First-principles data

cubic Ir₆Zr₂B (Fm3̄m, cubic) was studied in r²SCAN, where its volume per atom equals 14.6 Å3/atom.

monoclinic ZrHfO₃ (C2/m, monoclinic) was studied in r²SCAN, where its volume per atom equals 13.0 Å3/atom.

Within PET-OMAD-S (machine-learned potential), orthorhombic Al₂Ta₃W₃ (Pmm2, orthorhombic) is found to have a volume per atom of 16.1 Å3/atom.

Within GGA-PBEsol, monoclinic ordered Cs₀.₅K₀.₅NaTe₀.₅Se₀.₅ (Pm, monoclinic) is found to have a volume per atom of 33.7 Å3/atom.

monoclinic Bi₅SbS₂Te₇ (Cm, monoclinic) was studied in rVV10, where its volume per atom equals 33.9 Å3/atom.

Within HSE, Sr4In2Au6Sn3Ge5 (Fmm2) is found to have a volume per atom of 23.5 Å3/atom.

Within r²SCAN, orthorhombic La₃GeS₂ (Immm, orthorhombic) is found to have a volume per atom of 27.5 Å3/atom.

Within mBEEF, tetragonal ZnTa (P4/nmm, tetragonal) is found to have a volume per atom of 16.4 Å3/atom.

Within r²SCAN, trigonal CuScSe₂ (P3m1, trigonal) is found to have a volume per atom of 20.9 Å3/atom.

Within HSE, monoclinic BeAs₂ (P2₁/c, monoclinic) is found to have a volume per atom of 19.2 Å3/atom.

trigonal Sn₆MgBa₂ (P3̄m1, trigonal) was studied in PET-MAD-S 1.6 (machine-learned potential), where its volume per atom equals 30.3 Å3/atom.

Within r2SCAN+D3(BJ), tetragonal Ta₅Te₂ (I4/mmm, tetragonal) is found to have a volume per atom of 20.9 Å3/atom.